Simulation summary

When chromium disilicide (space group P6₂22) (C40 structure, in shear on (11-21) along [1-100], other stresses relaxed) is calculated with r2SCAN, the relative volume change at 21% shear strain is 3.9 %, the relative volume change at 24.5% shear strain is 5.3 % and the relative volume change at 28% shear strain is 7.5 %.
When boron arsenide (space group F4̄3m) (in biaxial tension in (111), equal strains in the plane, free along its normal) is calculated with r2SCAN, the volume strain ε_V at 0.8% in-plane biaxial strain is 1.4 %, the volume strain ε_V at 2% in-plane biaxial strain is 3.6 %, the volume strain ε_V at 4% in-plane biaxial strain is 7.4 %, the volume strain ε_V at 6% in-plane biaxial strain is 11.2 %, the volume strain ε_V at 8% in-plane biaxial strain is 15.0 % and the volume strain ε_V at 10% in-plane biaxial strain is 19.0 %.
When an ordered alloy with W on 1 of 8 Ti sites in titanium nitride (space group Fm3̄m) (neutral Ti7WN8 cell of symmetry Fm-3m, in tension along [100], other stresses relaxed) is calculated with r2SCAN, the relative change in volume ΔV/V_0 under 1% tensile strain is 0.7 %, the relative change in volume ΔV/V_0 under 2.5% tensile strain is 1.6 %, the relative change in volume ΔV/V_0 under 5% tensile strain is 3.3 %, the relative change in volume ΔV/V_0 under 7.5% tensile strain is 5.1 %, the relative change in volume ΔV/V_0 under 10% tensile strain is 6.8 % and the relative change in volume ΔV/V_0 under 12.5% tensile strain is 8.4 %.